DFT results

Q: What does r2SCAN+rVV10 with HSE06 band edges give for the P63/mmc Pt2Si3(0001)/Pn-3m Cu2O(111) interface (remark: this method failed a lab check: a barrier's change between two metals on one substrate)?
A: The n-type Schottky barrier is 1.07 eV and the p-type Schottky barrier is 0.89 eV.